| compound | system | functional | remark | nuclear quadrupole coupling constant C_Q of ¹⁷O [MHz] |
|---|---|---|---|---|
| amorphous InGaZnO4 (cooled at 3 K/ps) | O atom (bonded to 1 In and 3 Zn; 3.92 Å from the defect) at an O vacancy (charge +2; the missing O was bonded to 3 In and 1 Zn; nearest metals In at 2.2 Å, In at 2.3 Å, In at 2.6 Å, Zn at 2.7 Å and Ga at 3.1 Å) | LAK on r2SCAN geometries | such values missed their lab check; a learned potential made the glass | -1.85 |